Calculations on CdTe with Stillinger-Weber (force field) yield a total energy per atom referenced to the wurtzite (B4) structure of -0.01 meV per atom.
Calculations on BN (F-43m) with LDA yield a total energy per atom referenced to the wurtzite (B4) structure of -17.83 meV per atom.
With GFN1-xTB (tight binding), we obtain for c-BP a total energy per atom referenced to the wurtzite (B4) structure of -18.70 meV per atom.
Calculations on rock-salt SiC with revPBE (remark: doubtful: it includes the strain energy of another functional's geometry) yield a total energy per atom referenced to the wurtzite (B4) structure of 754.1 meV per atom.
With PET-OMAD-S+D3(BJ) (machine-learned potential), we obtain for B1 ZnO a total energy per atom referenced to the wurtzite (B4) structure of 69.49 meV per atom.